compound	symmetry	functional	result
Na4BaO3	C2/m	r2SCAN	energy above competing phases 50 meV/atom
GaAl2RhO6	R-3	r2SCAN	energy above competing phases 41 meV/atom
Ti3Rh9Pt6H2	C2	r2SCAN	energy above competing phases 25 meV/atom; states at Fermi level 0.73 per eV per atom
BaHg2CdS4	I222	r²SCAN+rVV10	energy above competing phases 8 meV/atom
Hf2Ti5Al13	Pmmm	r2SCAN	energy above competing phases 22 meV/atom; states at Fermi level 0.38 per eV per atom
K2SrBr3Cl	P-4	r2SCAN	energy above competing phases 34 meV/atom
Ca6AlSbO2	P4/mmm	r2SCAN	energy above competing phases 12 meV/atom; cohesive energy 4.12 eV/atom; states at Fermi level 0.08 per eV per atom
sodium yttrium chloride (Na3YCl6)	R-3	r²SCAN+rVV10	energy above competing phases 15 meV/atom
Ba3AlSnF5	R-3m	r2SCAN	energy above competing phases 38 meV/atom
TaAlB4	P6/mmm	r2SCAN	energy above competing phases 46 meV/atom; states at Fermi level 0.11 per eV per atom
K3VO4	Pnma	r2SCAN	energy above competing phases -149 meV/atom
GeO	P21/c	vdW-DF3-opt2	energy above competing phases 34 meV/atom
Li2BaCaH6	P4/mmm	r2SCAN	energy above competing phases 34 meV/atom
Bi2AcO4I	P4/mmm	r²SCAN+D4	energy above competing phases -53 meV/atom
zirconium nitride fluoride (ZrNF)	P21/m	r²SCAN+rVV10	energy above competing phases 23 meV/atom
SrLaGa	Cmcm	PBE	energy above competing phases 39 meV/atom
Sr3YCoO6	R-3c	r2SCAN	energy above competing phases -25 meV/atom
Cs2KAlO3	C2/m	r2SCAN	energy above competing phases 17 meV/atom
CaCeBi2O6	P-1	r2SCAN	energy above competing phases 62 meV/atom
ScNi3Ru3P4	P-6m2	r2SCAN	energy above competing phases 64 meV/atom
AuBi	R-3m	r²SCAN+rVV10	energy above competing phases 30 meV/atom; states at Fermi level 0.45 per eV per atom
TaNbC2	P63/mmc	r2SCAN	energy above competing phases -12 meV/atom; states at Fermi level 0.17 per eV per atom
Ir3Zn	I4/mmm	r2SCAN	energy above competing phases 41 meV/atom; states at Fermi level 0.50 per eV per atom